formula  symmetry  case  theory  volume [Å^3/atom]
AuCu2  P-3m1  -3% uniaxial strain along [0001]  DFT-LDA  13.1
LiLaTi2O6  P4/mmm  -  DFT (PBEsol)  11.5
ZrRuP  Pnma  -  DFT (PBEsol)  15.0
Pb2GaNbO6  P4/mmm  -  PET-MAD-S 1.6 (machine-learned potential)  12.6